DFT (r2SCAN) run on InGaZnO₄ [P2/m, no. 10], Fe diffusing interstitially, with its cations ordered, path: the lowest for long-range travel along one line, charge +2 (remark: a rival form or path lies close; the supercell may bias an open shell's anisotropy; a doubtful electronic state; it may have changed its form; not checked against measurements) finished: activation energy for migration under +2% biaxial strain in the (001) plane = 0.514 eV
DFT (r2SCAN) run on corundum (Al₂O₃), K diffusing interstitially, path: the lowest for long-range travel within one plane, charge +1 (remark: a rival form or path lies close; it may have changed its form; not checked against measurements) finished: activation energy for migration under +2% biaxial strain in the (001) plane = 3.041 eV
DFT (r2SCAN) run on polar orthorhombic HfO₂ [Pca2₁, no. 29], As diffusing interstitially, path: the lowest for long-range travel along one line, charge -1 (remark: a rival form or path lies close; it may have changed its form; not checked against measurements) finished: activation energy for migration under +2% biaxial strain in the (001) plane = 1.218 eV
DFT (r2SCAN) run on monoclinic ZrO₂, Ag diffusing interstitially, path: the lowest for long-range travel, charge +1 (remark: a rival form or path lies close; it may have changed its form; not checked against measurements) finished: activation energy for migration under +2% biaxial strain in the (001) plane = 2.112 eV